Computed values

Nb12AlSi5C6 (P-62m) / MS0 / mixing energy relative to Nb$_2$AlC and Nb$_2$SiC in the P63/mmc structure: 5.982 meV/atom